Calculated properties

compound	symmetry	case	method	remark	defect formation energy [eV]
rhombohedral Be2CdZn2Se5	#160	neutral native selenium interstitial (Se_i), 40-atom supercell, referenced to the pure elements	r2SCAN+D4+SOC	doubtful: it includes the strain energy of another functional's geometry	1.8
Hf4SSe6Te	P3m1	neutral Hf vacancy (site 2 of 4), 36-atom cell, from the pure elements	rVV10	-	6.9
monoclinic Ca2SnGeTe4	#10	neutral calcium vacancy (V_Ca) (site 2 of 2), 32-atom supercell, referenced to the pure elements	r2SCAN+rVV10	-	4.3
Cs2Na3LiAs2	Pm	neutral Cs vacancy (site 2 of 2), 32-atom cell, from the pure elements	HSE06 hybrid DFT	doubtful: it includes the strain energy of another functional's geometry	1.7
rhombohedral Sr2Pd3Ge	#166	neutral strontium vacancy (V_Sr), 24-atom supercell, referenced to the pure elements	DFT (PBEsol)	-	1.1
orthorhombic MgPd6Zn5	#65	neutral zinc vacancy (V_Zn) (site 2 of 3), 36-atom supercell, referenced to the pure elements	HSE06 hybrid DFT	doubtful: it includes the strain energy of another functional's geometry	1.7
rhombohedral Mg2IrCu3	#166	neutral boron interstitial defect (B_i), 24-atom supercell, referenced to the pure elements	rSCAN	doubtful: it includes the strain energy of another functional's geometry	1.0
Ti3InN	Cmmm	neutral N vacancy, 30-atom cell, from the pure elements	DFT (PBEsol)	-	5.0
hexagonal Pt5Al	#189	neutral platinum vacancy (V_Pt) (next to 2 Al and 10 Pt), Al-rich environment, 36 atoms per supercell	r2SCAN+SOC	doubtful: it includes the strain energy of another functional's geometry	0.7
SrScAgSSe2	Cmcm	neutral Se vacancy, 36-atom cell, from the pure elements	DFT (PBEsol)	-	2.6
orthorhombic V2WSi6	#21	neutral tungsten antisite on the vanadium site (W_V), 36-atom supercell, referenced to the pure elements	vdW-DF2	doubtful: it includes the strain energy of another functional's geometry	0.8
tetragonal BaMg2PtAu	#107	neutral platinum antisite on the gold site (Pt_Au), 25-atom supercell, referenced to the pure elements	r2SCAN meta-GGA	-	-0.4
tetragonal Ru2CoNi2Al5	#123	neutral nickel vacancy (V_Ni), 40-atom supercell, referenced to the pure elements	r2SCAN meta-GGA	-	1.6
trigonal MgZn2S3	#157	neutral sulfur antisite on the zinc site (S_Zn) (site 2 of 2), 36-atom supercell, referenced to the pure elements	LAK	doubtful: it includes the strain energy of another functional's geometry	4.7
Li2SiO3	Cmc21	neutral Si vacancy, 36-atom cell, from the pure elements	MACE-MPA-0 (machine-learned potential)	-	10.9
RaAg2SnSe4	I222	neutral Ra vacancy, 32-atom cell, from the pure elements	r2SCAN meta-GGA	-	6.2
Ga5Al3P8	Cm	neutral P vacancy (site 5 of 8), 32-atom cell, from the pure elements	r2SCAN meta-GGA	-	3.6
Ba2Se3	Cmc21	neutral Se interstitial, 30-atom cell, Se-rich	HSE06 hybrid DFT	-	-0.1
rhombohedral Pd2Te3	#148	neutral palladium vacancy (V_Pd) (8-fold site), Pd-rich environment, 40 atoms per supercell	r2SCAN+SOC	doubtful: it includes the strain energy of another functional's geometry	0.4
LiZrNiIn	F-43m	neutral In-on-Ni antisite, 32-atom cell, from the pure elements	r2SCAN meta-GGA	-	2.7
monoclinic Ag6Zn6Sn	#12	neutral boron interstitial defect (B_i), 26-atom supercell, referenced to the pure elements	r2SCAN+SOC	doubtful: it includes the strain energy of another functional's geometry	2.0
triclinic Sc3PTe	#2	neutral oxygen interstitial defect (O_i), 30-atom supercell, referenced to the pure elements	r2SCAN+D3(BJ)	-	-5.7
HfRh6Sb	P4/mmm	neutral Sb vacancy, 32-atom cell, from the pure elements	r2SCAN meta-GGA	-	3.6
Al5PAs2Sb2	R3m	neutral Sb-on-P antisite, 70-atom cell, from the pure elements	DFT (PBEsol)	-	0.6
NiAgS4	P2/c	neutral S vacancy (site 2 of 2), 24-atom cell, from the pure elements	BEEF-vdW	doubtful: it includes the strain energy of another functional's geometry	0.6
monoclinic In4Al3AsSb6	#8	neutral indium vacancy (V_In) (site 2 of 4), 42-atom supercell, referenced to the pure elements	DFT (PBEsol)	doubtful	2.0
orthorhombic Ga6P2As3Sb	#25	neutral gallium vacancy (V_Ga) (site 3 of 4), 24-atom supercell, referenced to the pure elements	HSE06 hybrid DFT	doubtful: it includes the strain energy of another functional's geometry	4.4
monoclinic LaY2ScP4	#10	neutral scandium vacancy (V_Sc), 32-atom supercell, referenced to the pure elements	HSE06 hybrid DFT	doubtful: it includes the strain energy of another functional's geometry	7.5
hexagonal Zr2V3Ir	#194	neutral vanadium antisite on the iridium site, 36-atom supercell, referenced to the pure elements	r2SCAN+D3(BJ)	-	2.8
monoclinic Mg5NiO6	#12	neutral hydrogen interstitial defect (H_i), 36-atom supercell, referenced to the pure elements	r2SCAN meta-GGA	-	2.2
tetragonal CaSc2Pd2	#127	neutral native palladium interstitial (Pd_i), 30-atom supercell, referenced to the pure elements	r2SCAN meta-GGA	-	-0.9
monoclinic CuTi2O5	#15	neutral oxygen vacancy (V_O) (2-fold site), 32-atom supercell, referenced to the pure elements	r2SCAN meta-GGA	-	4.3